With r2SCAN, we obtain for In3GaNAs3 (space group R3m) (at 4 GPa) a volume of 22.8 Å^3/atom.
With HSE06, we obtain for lead sulfide (PbS) (space group P6_3mc) a calculated lowest direct bandgap of 0.781 eV. As measured, PbS (rocksalt, Fm-3m) has a smallest direct gap of 0.41 eV (300 K, direct).